Calculated properties

one Nb atom on free-standing monolayer 1H-WSe2 with O in place of one Se of the upper face by r2SCAN+rVV10 (remark: not checked against measurements; the highest hop lies on one face, not in the crossing; assumes that the spin changes freely; at its deepest site the atom has taken the place of one W, which it pushed off; a lower state that displaces an atom of the sheet isn't counted) → penetration barrier through the sheet from the most stable site 1.86 eV
Y adatom on free-standing 1L 1H-MoTe2 with one top-face Te atom exchanged for O by rev-vdW-DF2 on r2SCAN+rVV10 geometries (remark: not checked against measurements; assumes that the spin changes freely; at its deepest site the atom has taken the place of one Mo, which it pushed off) → penetration barrier through the sheet from the most stable site 2.94 eV
one indium atom on an unsupported 1H-MoTe2 monolayer with a pair of tellurium vacancies stacked directly above one another in the two faces by RPBE on r2SCAN+rVV10 geometries (remark: not checked against measurements; the top is a crossing of two electronic states; assumes that the spin changes freely; leaving the opening costs more; at its deepest site the atom has taken the place of one Mo, which it pushed off) → penetration barrier through the sheet from the most stable site 0.98 eV
single Hf atom on S-deficient freestanding monolayer 1T-TiS2, one S atom removed from the top surface by rev-vdW-DF2 on r2SCAN+rVV10 geometries (remark: not checked against measurements; the atom pulls one of the sheet's from its place) → penetration barrier through the sheet from the most stable site 1.12 eV
single Sn atom on S-deficient freestanding monolayer 1T-TiS2, one S atom removed from the top surface by RPBE on r2SCAN+rVV10 geometries (remark: not checked against measurements) → penetration barrier through the sheet from the most stable site 3.26 eV
single Ru atom on S-deficient freestanding monolayer 1T-SnS2, one S atom removed from the top surface by HSE06+rVV10 on r2SCAN+rVV10 geometries (remark: not checked against measurements; a lower state that displaces an atom of the sheet isn't counted) → penetration barrier through the sheet from the most stable site 2.66 eV